Calculated properties

MoWTaN3 (Amm2)
functional: revTPSS
remark: doubtful: it includes the strain energy of another functional's geometry
ΔH_f: -0.56 eV/atom

NbVC2 (Fd-3m)
functional: MS2
remark: doubtful: it includes the strain energy of another functional's geometry
ΔH_f: -0.47 eV/atom